Simulation summary

vdW-DF-cx gives Na4RuIrO6 (C2) a net moment of 0.25 μB per atom.

DFT-r2SCAN predicts that 1T-CrSe2 (+1.5% biaxial strain in the (0001) plane, other dimensions held) has a net moment of 0.77 μB per atom.

DFT-PBEsol gives Pt7Ni (P2/m) (+1% biaxial strain in the (001) plane) a net moment of 0.20 μB per atom.

DFT-r2SCAN gives tetragonal Fe2As (P4/nmm) (+1.5% biaxial strain in the (001) plane) a net moment of 1.73 μB per atom.